crystal & case & method & remark & net Bader charge on the adsorbate [e] & work function change on adsorption [eV] \\
\hline
EtNH2 adsorbed on TiN(111), with a full layer of NH in the places of the next N & coverage 1.08 per nm², intact & r2SCAN+rVV10 & an idealized termination & -0.01 & 0.05 \\